Formula; Symmetry; Case; Theory; Remark; Result
trigonal Al2 Mg3 Pd4; No. 164; (11-20) surface, 8.7 Å film; HSE03; doubtful; density of states N(E) averaged over approximately E_F ± 0.2 eV 0.406 states/eV per atom
Y8SiTe3Se3; R-3m; neutral Te-on-Se antisite, 30-atom cell; HSE; -; density of states N(E) averaged over approximately E_F ± 0.4 eV 0.372 states/eV per atom
La3GaAl4O12; Cm; -; GGA-PBEsol; -; formation energy per atom -3.04 eV/atom
monoclinic Nb1 O4 V1; No. 13; (001) surface, 5.0 Å film; HSE; -; calculated energy band gap 2.26 eV
tetragonal Co8 Ta1; No. 139; -; EAM (force field); -; volume 11.8 Å3/atom
tetragonal Br1 Cl6 Cs1 Cu1 K1; No. 119; -; r²SCAN; -; volume 29.7 Å3/atom
trigonal Ag3 Au1 Bi2 In2 Sn2; No. 156; -; GGA-PBEsol; doubtful: the cell and its end members may not have kept one structure; alloy formation enthalpy from the P3m1 parent compounds SnAu2InBi and SnAg2InBi 103.1 meV/atom
orthorhombic Ga2 Ir1 La5; No. 55; neutral V_{La} (next to 2 Ir), 32-atom cell, from the pure elements; GGA-PBEsol; -; E_f 1.91 eV